| crystal | symmetry | case | theory | remark | result |
|---|---|---|---|---|---|
| ScSi (amorphous) | - | rapidly cooled from the liquid state | LDA on PBEsol geometries | a learned potential made the glass | density of states at the Fermi level 0.68 states/(eV atom); energy above the Cmcm crystal 0.274 eV/atom |
| V3Si (amorphous) | - | rapidly cooled from the liquid state | LDA on PBEsol geometries | a learned potential made the glass | density of states at the Fermi level 0.91 states/(eV atom); energy above the Pm-3n crystal 0.267 eV/atom |
| tetragonal Hf2Si | I4/mcm, #140 | randomly distributed Si vacancies, defect-to-lattice-site ratio 6.2:100, corresponding to 19% of the silicon positions | DFT-PBEsol | - | density of states at the Fermi level 0.53 states/(eV atom) |
| orthorhombic NiSi | Pnma, #62 | suspended 0.47 nm diameter [001]-oriented nanowire, Ni4Si4 per period, 8 atoms in total | PBEsol on rescaled r2SCAN geometries | - | density of states at the Fermi level 0.624 states/(eV atom) |
| CoSi2 | Fm-3m | free-standing 0.75 nm thick (110) film, 4 atomic layers, with 5 Cl atoms/nm² adsorbed in an ordered layer on the top face | PBEsol on rescaled r2SCAN geometries | - | density of states at the Fermi level (per atom of the conductor) 0.583 states/(eV atom) |
| cubic RuAl | Pm-3m, #221 | free-standing (111) nanofilm (thickness 0.78 nm), 9-layer slab, Al-terminated on both sides | RPBE on rescaled r2SCAN geometries | - | density of states at the Fermi level 0.563 states/(eV atom) |
| cubic Ir | Fm-3m, #225 | free-standing (111) nanofilm (thickness 1.78 nm), slab of 8 atomic layers, ordered H adlayer (7.8 atoms/nm²) on the top surface | PBEsol on rescaled r2SCAN geometries | - | density of states at the Fermi level (per atom of the conductor) 0.858 states/(eV atom) |
| cubic Rh | Fm-3m, #225 | Al randomly substituted for Rh, concentration of 2.9 per 100 host sites | LDA on PBEsol geometries | - | density of states at the Fermi level 1.2 states/(eV atom) |
| orthorhombic RhSi | Pnma, #62 | free-standing (010) nanofilm (thickness 0.31 nm), 2-atomic-layer-thick film | PBEsol on rescaled r2SCAN geometries | - | density of states at the Fermi level 0.617 states/(eV atom) |
| cubic IrAl | Pm-3m, #221 | suspended 0.49 nm diameter [110]-oriented nanowire, Al3Ir3 per period, 6 atoms in total | PBEsol on rescaled r2SCAN geometries | functionals differ widely on its moments; its moments gain little, and may vanish with more k-points | density of states at the Fermi level (broadened, with the Fermi level inside its gap) 0.604 states/(eV atom) |
| hexagonal NbSi2 | P6_222, #180 | randomly distributed O interstitials, concentration of 3.2 per 100 host sites | LDA on PBEsol geometries | - | density of states at the Fermi level 0.38 states/(eV atom) |
| hexagonal Os | P6_3/mmc, #194 | free-standing (11-20) nanofilm (thickness 0.41 nm), 3-atomic-layer-thick film | DFT-r2SCAN | magnetic here, unlike the bulk, perhaps spuriously; functionals differ widely on its moments; another spin state competes | density of states at the Fermi level 0.786 states/(eV atom) |